First-principles data

compound & case & method & remark & result \\
\hline
gaseous Ir(MeCp)(C2H4) & name: (ethylene)(methylcyclopentadienyl)iridium & r2SCAN-D4//ωB97X-D3(BJ) & not checked against measurements & vertical IP 6.87 eV; IP_ad 6.64 eV; vertical electron affinity 0.53 eV; adiabatic EA 0.84 eV; E(neutral) − E(anion) at the anion's equilibrium geometry 1.05 eV \\
gaseous InH(NEt2) & name: (diethylamido)hydridoindium & r2SCAN-D4//ωB97X-D3(BJ) & not checked against measurements & vertical IP 7.37 eV; IP_ad 6.04 eV; vertical electron affinity 0.99 eV; adiabatic EA 1.58 eV; E(neutral) − E(anion) at the anion's equilibrium geometry 1.85 eV \\
gaseous SbH2(vinyl) & name: dihydrido(vinyl)antimony & B2GP-PLYP-D3(BJ)//ωB97X-D3(BJ) & not checked against measurements & vertical IP 9.26 eV; IP_ad (cation rearranges during geometry optimization) 7.44 eV \\
gaseous GaH(OMe)2 & name: hydridodimethoxogallium & CCSD(T)//ωB97X-D3(BJ) & not checked against measurements & vertical IP 10.17 eV; IP_ad (cation rearranges during geometry optimization) 8.92 eV; adiabatic EA 0.34 eV; E(neutral) − E(anion) at the anion's equilibrium geometry 1.51 eV \\
gaseous MnMe(CO) & name: carbonyl(methyl)manganese & r2SCAN-D4//ωB97X-D3(BJ) & not checked against measurements; a structure keeps a stray imaginary mode & vertical IP 7.27 eV; IP_ad 6.81 eV; vertical electron affinity 0.62 eV; adiabatic EA 0.66 eV \\
gaseous MoMeF5 & name: pentafluoro(methyl)molybdenum & PBE0-D3(BJ)//ωB97X-D3(BJ) & not checked against measurements & vertical IP 11.75 eV; IP_ad (cation rearranges during geometry optimization) 8.49 eV; vertical electron affinity 2.91 eV; adiabatic EA 3.47 eV; E(neutral) − E(anion) at the anion's equilibrium geometry 4.06 eV \\
gaseous As(NMe2) & name: (dimethylamido)arsenic & CCSD(T)//ωB97X-D3(BJ) & not checked against measurements; a ground state's spin is unsure; spin-contaminated & vertical IP 6.99 eV \\
gaseous ScMe2 & name: dimethylscandium & PBE0-D3(BJ)//ωB97X-D3(BJ) & not checked against measurements & vertical IP 6.15 eV; IP_ad 6.02 eV; vertical electron affinity 0.62 eV; adiabatic EA 0.66 eV; E(neutral) − E(anion) at the anion's equilibrium geometry 0.66 eV \\